r²SCAN+rVV10 run on K5CoPoO2 [P4/mmm] finished: magnitude of the Co spin magnetic moment with spin-orbit coupling = 1.68 μ_B, magnitude of the O spin magnetic moment with spin-orbit coupling = 0.16 μ_B
r²SCAN+rVV10 run on C13H18F3NO4 [P21] finished: DOS effective mass md* of the conduction band = 14 m0, electron effective density of states (Nc) at 300 K = 1.3e+21 per cm³, energy distance from the lowest conduction band to the next = 0.00 eV, hole mass = 14 m0, DOS effective mass m*_DOS (holes) = 14 m0, effective density of states at the valence band edge at 300 K = 1.3e+21 per cm³
r2SCAN run on Co6Ga5Al [Cmmm] finished: average Bader volume of Co = 12.8 Å^3, average Bader volume of Ga = 11.5 Å^3, average Bader volume of Al = 5.2 Å^3
r2SCAN run on Cs2TiP4O13 [P-1] finished: effective mass of electrons = 10.00 m0
r2SCAN run on Nd3Co3Ga [Cmcm] finished: shear modulus = 18.4 GPa, tensile modulus = 50.8 GPa, Poisson's coefficient ν = 0.38, D_calc = 7.72 g cm⁻³, inverse volume compressibility = 69.0 GPa, A^U = 0.61
HSE06 run on Fe2Sn [Pnma] finished: theoretical energy band gap = 0.00 eV
r2SCAN run on Sc3BO6 [Cmc21] finished: shear modulus = 85.0 GPa, tensile modulus = 220 GPa, Poisson's coefficient ν = 0.29, D_calc = 3.98 g cm⁻³, inverse volume compressibility = 172 GPa, A^U = 0.70
r²SCAN+rVV10 run on Na2PbThSe4 [P2/m] finished: energy above the ground-state hull = 17 meV atom⁻¹, E_coh = 4.29 eV atom⁻¹, D_calc = 6.05 g cm⁻³, formation enthalpy with spin-orbit coupling = -1.442 eV atom⁻¹
HSE06 run on C16H22O10Pb2 [P-1] finished: theoretical energy band gap = 4.53 eV
r2SCAN run on Ag9ZnGa2 [P4/mmm] finished: 400–700 nm absorption cross section per volume of a sphere in water in the small-particle limit = 29 μm²/μm³, 700–1350 nm absorption cross section per volume of a sphere in water in the small-particle limit = 1.3 μm²/μm³
r2SCAN run on CuGa2Al [P21/m] finished: unsigned quadrupole coupling constant (QCC) of Ga = 10.9 MHz, highest-frequency Ga NQR line = 5.47 MHz, principal EFG component Vzz at the Al site = -2.44 ×10²¹ V/m², Al quadrupolar asymmetry parameter ηQ = 0.84, unsigned quadrupole coupling constant (QCC) of Al = 8.65 MHz, highest-frequency Al NQR line = 2.35 MHz
r2SCAN run on Pd6Cu5Sb [Cmmm] finished: theoretical energy band gap = 0.00 eV
r2SCAN run on VFeB4 [P6/mmm] finished: stiffness matrix element C11 = 630 GPa, stiffness matrix element C12 = 140 GPa, stiffness matrix element C13 = 120 GPa, stiffness matrix element C33 = 253 GPa, stiffness matrix element C44 = 129 GPa
r2SCAN run on K2TiMo3O12 [R-3m] finished: energy above the ground-state hull = 82 meV atom⁻¹, E_coh = 5.50 eV atom⁻¹, D_calc = 3.77 g cm⁻³
r²SCAN+rVV10 run on C7H5BrO3 [P-1] finished: DOS effective mass md* of the conduction band = 5.9 m0, electron effective density of states (Nc) at 300 K = 3.6e+20 per cm³, energy distance from the lowest conduction band to the next = 0.20 eV, hole mass = 11 m0, DOS effective mass m*_DOS (holes) = 12 m0, effective density of states at the valence band edge at 300 K = 1e+21 per cm³
r²SCAN+rVV10 run on Sr3As2 [P-3m1] finished: energy separation between the two highest valence bands = 0.92 eV
r²SCAN+rVV10 shifted to the HSE06 gap run on YTeCl [Pmmn] finished: refractive index in the long-wavelength limit = 2.35, optical dielectric constant = 5.54, n at 589 nm = 2.58, long-wavelength birefringence = 0.384, Δn at 589 nm = 0.593, absorption threshold for vertical transitions at α = 1 μm⁻¹ = 2.73 eV
r2SCAN run on In2BP3O12 [P63/m] finished: effective mass of electrons in the (001) plane = 0.62 m0, conduction-band effective mass along c = 0.50 m0
r²SCAN+U run on CoGa2TeO8 [Cmmm] finished: stiffness matrix element C11 = 562 GPa, stiffness matrix element C12 = 34.4 GPa, stiffness matrix element C13 = 137 GPa, stiffness matrix element C22 = 289 GPa, stiffness matrix element C23 = 141 GPa, stiffness matrix element C33 = 497 GPa
r²SCAN+rVV10 shifted to the HSE06 gap run on CsBaNbO4 [P21/m] finished: refractive index along the b axis at 589 nm = 1.75, refractive index along c* at a wavelength of 589 nm = 1.76, real part of the refractive index for E ∥ a at 589 nm = 1.81
r2SCAN run on Ti4AuZn5 [C2/m] finished: Ti 3d electron count per atom (filled states) = 3.2, titanium 3d band centre (filled states only, Fermi level at zero) = -1.45 eV, Au 5d electron count per atom (filled states) = 9.6, gold 5d band centre (filled states only, Fermi level at zero) = -5.24 eV, Zn 3d electron count per atom (filled states) = 9.9, zinc 3d band centre (filled states only, Fermi level at zero) = -7.33 eV
r²SCAN+rVV10 run on Ba3Zn2Sb2As2 [C2/m] finished: shear modulus = 24.1 GPa, tensile modulus = 60.0 GPa, Poisson's coefficient ν = 0.25, D_calc = 5.67 g cm⁻³, inverse volume compressibility = 38.8 GPa, A^U = 0.60
r²SCAN shifted to the HSE06 gap with spin–orbit coupling run on BaUO4 [Pbcm] finished: refractive index in the long-wavelength limit = 1.97, optical dielectric constant = 3.90, n at 589 nm = 2.02, long-wavelength birefringence = 0.052, Δn at 589 nm = 0.039, Abbe number Vd = 26
r²SCAN+rVV10 run on Rb6AuI2Cl3 [C2/m] finished: theoretical minimum direct band gap with spin-orbit coupling = 3.66 eV
r2SCAN run on MgPtAu [Cm] finished: 400–700 nm absorption cross section per volume of a sphere in water in the small-particle limit = 19 μm²/μm³, 700–1350 nm absorption cross section per volume of a sphere in water in the small-particle limit = 5.0 μm²/μm³
r2SCAN run on Y4Pd12P [Im-3m] finished: bulk modulus B = 142 GPa
r2SCAN run on AgMgCr4Se8 [F-43m] finished: unscreened plasma frequency = 1.61 eV, square root of the mean-square Fermi velocity = 2.36 ×10⁵ m/s, resistivity–mean free path product (ρλ) = 46.4 ×10⁻¹⁶ Ω m², transport spin polarisation = 51 %
r2SCAN run on tetragonal double perovskite Sr2CdWO6 finished: cell volume per atom = 13.6 Å3/atom
HSE06 run on CrF4 [P21/c] finished: theoretical direct band gap = 2.70 eV
r2SCAN run on Sc2Pd8Te [P4/mmm] finished: Sc 3d electron count per atom (filled states) = 1.7, scandium 3d band centre (filled states only, Fermi level at zero) = -2.78 eV, Pd 4d electron count per atom (filled states) = 9.3, palladium 4d band centre (filled states only, Fermi level at zero) = -3.05 eV, Te 5s electron count per atom (filled states) = 1.7, tellurium 5s band centre (filled states only, Fermi level at zero) = -12.87 eV
r2SCAN run on Y2ZnIn3 [P63/mmc] finished: electronic DOS at the Fermi energy = 0.43 per eV per atom
r²SCAN+rVV10 run on Ga3PTe3 [Cm] finished: stiffness matrix element C11 = 105 GPa, stiffness matrix element C12 = 14.1 GPa, stiffness matrix element C13 = 25.1 GPa, stiffness matrix element C22 = 100 GPa, stiffness matrix element C23 = 27.2 GPa, stiffness matrix element C33 = 84.1 GPa